{"compound": "ZrGeO4", "space_group": "P21/m", "method": "DFT (PBEsol)", "mean distance from the Ge site to its 5 nearest neighbours [Å]": 1.849}
{"compound": "BaPd2PGe", "space_group": "P4mm", "method": "DFT (PBEsol)", "remark": "doubtful", "mean distance from the Ge site to its 5 nearest neighbours [Å]": 2.557}